DFT results

the Boltzmann equation for a metal (r2SCAN, scaled by Ziman's formula, with PBEsol's spin-orbit correction) predicts that CaGaSn (P63/mmc) has a phonon contribution to the resistivity at 77 K from Ziman's formula with the r2SCAN functional and any spin-orbit coupling (SOC) correction of 8.47 micro-ohm cm.
the Boltzmann equation for a metal (r2SCAN, scaled by Ziman's formula, with PBEsol's spin-orbit correction) predicts that TiPt8 (I4/mmm) has a phonon contribution to the resistivity at 77 K from Ziman's formula with the r2SCAN functional and any spin-orbit coupling (SOC) correction of 3.56 micro-ohm cm.
the Boltzmann equation for a metal (r2SCAN, scaled by Ziman's formula, with PBEsol's spin-orbit correction) gives Cu3SI2 (Imm2) a phonon contribution to the resistivity at 77 K from Ziman's formula with the r2SCAN functional and any spin-orbit coupling (SOC) correction of 13.83 micro-ohm cm.
the Boltzmann equation for a metal (r2SCAN, scaled by Ziman's formula, with PBEsol's spin-orbit correction) predicts that Ta3V2B6 (Cmmm) has a phonon contribution to the resistivity at 77 K from Ziman's formula with the r2SCAN functional and any spin-orbit coupling (SOC) correction of 1.01 micro-ohm cm.
the Boltzmann equation for a metal (r2SCAN, scaled by Ziman's formula, with PBEsol's spin-orbit correction) predicts that Ba2IrZn (R3m) has a phonon contribution to the resistivity at 77 K from Ziman's formula with the r2SCAN functional and any spin-orbit coupling (SOC) correction of 12.74 micro-ohm cm.
the Boltzmann equation for a metal (r2SCAN, scaled by Ziman's formula, with PBEsol's spin-orbit correction) gives TaTe3 (Cmcm) a phonon contribution to the resistivity at 77 K from Ziman's formula with the r2SCAN functional and any spin-orbit coupling (SOC) correction of 12.68 micro-ohm cm.
the Boltzmann equation for a metal (r2SCAN, scaled by Ziman's formula, with PBEsol's spin-orbit correction) predicts that Ac3Cu2Ge4 (C2/m) has a phonon contribution to the resistivity at 77 K from Ziman's formula with the r2SCAN functional and any spin-orbit coupling (SOC) correction of 13.26 micro-ohm cm.
the Boltzmann equation for a metal (r2SCAN, scaled by Ziman's formula, with PBEsol's spin-orbit correction) predicts that Ta2W5 (R-3m) has a phonon contribution to the resistivity at 77 K from Ziman's formula with the r2SCAN functional and any spin-orbit coupling (SOC) correction of 0.69 micro-ohm cm.